Calculated properties

r2SCAN+rVV10 gives a film of cubic Mo3Ga(110) on orthorhombic BaTiO3(010) (remark: this method failed a lab check: work of separation) a work of separation of 2.00 J m-2.
r2SCAN+rVV10 with HSE06 band edges gives tetragonal InGaP2(100) [zincblende (110)] on top of monoclinic Ga2O3(100) a valence band discontinuity ΔE_v (positive if higher in the film) of 2.57 eV and a conduction band discontinuity ΔE_c (positive if higher in the film) of 0.180 eV.
r2SCAN predicts that Zr3Cu on a-ZrO2 (remark: a learned potential made the glass; this method failed a lab check: effective work function on HfO₂) has an effective work function (EWF) of 3.74 eV.
r2SCAN predicts that orthorhombic LaYO3 [No. 73] has a bulk modulus K of 133 GPa.
r2SCAN+rVV10 gives chalcopyrite MgGeAs2 a mean atomic volume of 24.4 Å3/atom.
r2SCAN+rVV10 predicts that a film of hexagonal GaS(0001) on InSe(0001) (P-6m2) has a work of separation of 0.208 J m-2, a shortest nearest-neighbour distance across the interface of 3.61 Å and an interface dipole of -0.0494 eV.
r2SCAN+rVV10 gives Pnma ZrGe(010) on R-3m Bi2Se3(0001) a shortest nearest-neighbour distance across the interface of 2.66 Å and an interface dipole of -1.44 eV.
r2SCAN+rVV10 with HSE06 band edges predicts that Pmmn CrSBr(001) on Fd-3m Si(100) has a valence band discontinuity ΔE_v (positive if higher in the film) of -0.879 eV and a conduction band discontinuity ΔE_c (positive if higher in the film) of -0.262 eV.
r2SCAN+rVV10 gives a film of cubic TiN(100) on monoclinic Ag2SiS3(001) (remark: this method failed a lab check: work of separation) a work of separation of 0.610 J m-2.
r2SCAN+rVV10 gives Fdd2 Ba3P4(110) on Fm-3m PbS(100) a work of separation of 0.626 J m-2, a shortest nearest-neighbour distance across the interface of 2.80 Å and an interface dipole of -1.17 eV.
r2SCAN+rVV10 with HSE06 band edges predicts that C15 MgCu2(100) deposited on tetragonal ZrO2(001) (remark: this method failed a lab check: a barrier's change between two metals on one substrate) has a Φ_Bn of 0.869 eV and a Φ_Bp of 4.82 eV.
HSE06 + spin-orbit coupling gives the junction between InP and InAlAs (In content 68.75%), pseudomorphic on InP(001) a conduction band discontinuity ΔE_c (positive if higher in the second layer) of -0.0389 eV, a valence band discontinuity ΔE_v (positive if higher in the first layer) of -0.342 eV, a calculated energy gap of the first layer of 1.38 eV and a calculated energy gap of the second layer of 1.00 eV.